Simulation summary

With RPBE, we obtain for a (0001) slab of Ca3Ag2Al7 intermetallic (R-3m) (remark: on (0001), next to Al and Ca) a DFT-RPBE N2 dissociation barrier starting from the gas-phase molecule of 0.39 eV.
With RPBE, we obtain for the (11-2) surface of Hf4CuSi4 (C2/m) (remark: on (11−2), next to Hf and Si) a DFT-RPBE N2 dissociation barrier starting from the gas-phase molecule of 0.67 eV and a RPBE dissociative adsorption energy of N2 (adjacent fragments) of -2.06 eV.
With RPBE, we obtain for a (012) slab of hafnium zirconium nitride (HfZrN) (Pmn21) (remark: on the Hf side of (012), with the saddle 2.59 eV below the gas) a DFT-RPBE N2 dissociation barrier starting from the gas-phase molecule of 0.00 eV.
Calculations on Th4GeAs3(100) (Pm-3m) with RPBE (remark: on the Th2GeAs side of (100), next to Ge and Th) yield a DFT-RPBE N2 dissociation barrier starting from the gas-phase molecule of 1.08 eV, a dissociation barrier of adsorbed N2 (RPBE) of 1.24 eV, a N2 dissociation TS energy (RPBE) of 1.079 eV and a RPBE dissociative adsorption energy of N2 (adjacent fragments) of -0.56 eV.
Calculations on a (101) slab of praseodymium copper silicide (Pr3CuSi2) (Pnma) with RPBE (remark: on (101), with the saddle 0.47 eV below the gas) yield a DFT-RPBE N2 dissociation barrier starting from the gas-phase molecule of 0.00 eV.
Calculations on B19 WIr(100) with RPBE (remark: on (100), next to Ir and W) yield a DFT-RPBE N2 dissociation barrier starting from the gas-phase molecule of 0.81 eV, a dissociation barrier of adsorbed N2 (RPBE) of 1.22 eV, a N2 dissociation TS energy (RPBE) of 0.806 eV and a RPBE dissociative adsorption energy of N2 (adjacent fragments) of -1.43 eV.
Calculations on the (001) surface of Sr4AuZn3 (Pmm2) with RPBE (remark: on the first side of (001), next to Sr and Zn) yield a DFT-RPBE N2 dissociation barrier starting from the gas-phase molecule of 1.49 eV, a N2 dissociation TS energy (RPBE) of 1.495 eV and a RPBE dissociative adsorption energy of N2 (adjacent fragments) of -0.30 eV.
Calculations on the (10-10) surface of Ba6PtAu (P-31c) with RPBE (remark: on (10−10), next to Ba) yield a DFT-RPBE N2 dissociation barrier starting from the gas-phase molecule of 0.61 eV, a dissociation barrier of adsorbed N2 (RPBE) of 1.74 eV, a N2 dissociation TS energy (RPBE) of 0.61 eV and a RPBE dissociative adsorption energy of N2 (adjacent fragments) of -0.73 eV.